Calculated properties

At the HSE06 level, the Li–F complex (Li_{Zn}–F_{O}) in indium gallium zinc oxide (P2/m, No. 10) (Ga and Zn ordered in rows, charge +1, spin 1/2, on the O site with 3 In and 1 Zn at a mean 2.12 Å, about Cs symmetry, nucleus: Zn with 4 O at 1.93 to 1.98 Å, 2.53 Å from the atom with the most spin) (remark: the isotropic part lacks core polarization) shows an isotropic hyperfine coupling constant of ⁶⁷Zn of -18.1 MHz and a ⁶⁷Zn dipolar hyperfine coupling T (A∥ = a_iso + 2T) of 2.20 MHz.
At the DD-PBE0 on HSE06 geometries level, the vacancy–Al complex (Va_{Zn}–Al_{Zn}) in wurtzite zinc monoxide (charge +1, spin 1, about Cs symmetry, nucleus: Zn with 4 O at 1.93 to 2.01 Å, 2.01 Å from the atom with the most spin, mean of 2 alike) (remark: the isotropic part lacks core polarization) shows an isotropic hyperfine coupling constant of ⁶⁷Zn of -9.01 MHz and a ⁶⁷Zn dipolar hyperfine coupling T (A∥ = a_iso + 2T) of 1.13 MHz.